First-principles data

According to r2SCAN, WPt3Zn2 (space group P4/mmm) has an elastic modulus c11 of 420 GPa, an elastic modulus c12 of 83.7 GPa, an elastic modulus c13 of 173 GPa, an elastic modulus c33 of 295 GPa, an elastic modulus c44 of 92.1 GPa and an elastic modulus c66 of 70.3 GPa.
According to r2SCAN, CrNi3Pd (space group P-1) has a Pd local moment of 0.13 Bohr magnetons.
At the r2SCAN level, Mg2NbRh4In (space group P4/mmm) (remark: metallic, and in good metals electrons carry most of the heat) shows a carrier thermal conductivity at 300 K according to the Wiedemann–Franz law of 64 W m-1 K-1, a ratio of bulk to shear moduli (K/G) of 2.32, a longitudinal acoustic velocity of 5.46 km/s, a shear wave velocity of 2.86 km/s, a vm of 3.19 km/s, a characteristic Debye temperature Θ of 382 K and a κph,min of 1.0 W m-1 K-1.
At the r2SCAN level, Rb2C3O3N3H (space group Cmcm) shows an effective electron mass in the b direction of 1.3 m0 and a conduction-band effective mass along c of 6.0 m0.
According to r2SCAN+rVV10, NaCl-type PuBi has a volume-normalized absorption cross section of a small nanosphere in water (400–700 nm) of 13 μm²/μm³ and a volume-normalized absorption cross section of a small nanosphere in water (700–1350 nm) of 5.5 μm²/μm³.
According to r2SCAN, Rh5In3 (space group Cmmm) has a ⟨ε2^inter⟩ (800–2500 nm) of 51.
According to r2SCAN+rVV10, ScSnTe3 (space group P21/m) has a theoretical fundamental gap including spin–orbit effects of 0.00 eV.
At the r2SCAN level, Y9Al3N2 (space group P-3m1) (remark: metallic, and in good metals electrons carry most of the heat) shows a ratio of bulk to shear moduli (K/G) of 1.46, a longitudinal acoustic velocity of 5.45 km/s, a shear wave velocity of 3.26 km/s, a vm of 3.61 km/s, a characteristic Debye temperature Θ of 375 K and a κph,min of 0.81 W m-1 K-1.